Simulation summary

| Crystal | Symmetry | Functional | Remark | Formation energy referenced to the I-4m2 phases of CaPdRuGe2 and CaPdRuSi2 [meV atom⁻¹] |
|---|---|---|---|---|
| CaGePdRuSi | No. 20 | AM05 | doubtful: it includes the strain energy of another functional's geometry | -4.084 |